Computed values

CoO2H in R-3m, holes by r2SCAN+U + SOC => highest power factor over relaxation time (300 K) 24 ×10¹⁰ W/(m K² s), highest power factor over relaxation time (600 K) 45 ×10¹⁰ W/(m K² s), highest power factor over relaxation time (900 K) 62 ×10¹⁰ W/(m K² s)
mercury zinc telluride (HgZnTe2) in Pmn21, electrons in the conduction band by HSE06 + SOC => highest power factor over relaxation time (with a coefficient of at least 100 microvolt per K, 900 K) 5.1 ×10¹⁰ W/(m K² s)